rhodium oxide RhO2 (Pa-3) | r²SCAN | states at the Fermi level: 0.33 per eV per atom
Ba-Sn compound BaSn5 (P6/mmm) | r²SCAN | states at the Fermi level: 0.48 per eV per atom
Hf-W-Fe compound HfW2Fe9 (R-3m) | r²SCAN | states at the Fermi level: 0.57 per eV per atom
Ba6PS2I3 (C2/m) | r2SCAN+rVV10 | states at the Fermi level: 0.42 per eV per atom
zirconium boride Zr3B4 (Immm) | r²SCAN | states at the Fermi level: 0.41 per eV per atom
Hf2ZrPd4Sb4 (Pm) | r²SCAN | states at the Fermi level: 0.15 per eV per atom
Pt-Ag-Au compound PtAgAu (C2/m) | r²SCAN | states at the Fermi level: 0.37 per eV per atom
RuI2Br (Ama2) | r2SCAN+rVV10 | states at the Fermi level: 0.45 per eV per atom
Ca-La-Ag compound CaLa2Ag3 (P4/mmm) | r²SCAN | states at the Fermi level: 0.80 per eV per atom
Cr-Al compound CrAl6 (Cmcm) | r²SCAN | states at the Fermi level: 0.40 per eV per atom
Mg-Co-Ga compound Mg8CoGa2 (C2/m) | r²SCAN | states at the Fermi level: 0.35 per eV per atom
Y-Mg-Au-Al compound Y3Mg3AuAl2 (P-62m) | r²SCAN | states at the Fermi level: 0.41 per eV per atom
Mg-Cr-Rh compound Mg4CrRh5 (P4/mmm) | r²SCAN | states at the Fermi level: 0.54 per eV per atom
Sr-Pt-Zn compound Sr3Pt3Zn2 (Cmcm) | r²SCAN | states at the Fermi level: 0.35 per eV per atom
LaSiBi (Cmcm) | r2SCAN+rVV10 | states at the Fermi level: 0.37 per eV per atom
nickel indium silicide Ni15In4Si (P4/mmm) | r²SCAN | states at the Fermi level: 0.73 per eV per atom
manganese platinum antimonide MnPt5Sb (P4/mmm) | r²SCAN | states at the Fermi level: 0.42 per eV per atom
Sc4Ta2C3S3 (C2/c) | r²SCAN | states at the Fermi level: 0.37 per eV per atom
Mg-Ni-Al compound Mg5Ni6Al (Immm) | r²SCAN | states at the Fermi level: 0.34 per eV per atom
Pt-Rh-Sn compound Pt2RhSn (P4/mmm) | r²SCAN | states at the Fermi level: 0.65 per eV per atom
Pd-Au-Bi compound Pd2AuBi2 (P4/mbm) | r²SCAN | states at the Fermi level: 0.33 per eV per atom
La3AsP2 (I4/mmm) | r2SCAN+rVV10 | states at the Fermi level: 0.019 per eV per atom
europium titanium oxide EuTiO3 (I4/mcm) | r²SCAN | states at the Fermi level: 0.26 per eV per atom
EuAu3(CN)6·3H2O (P6_3/mcm) | r2SCAN+rVV10 | states at the Fermi level: 0.28 per eV per atom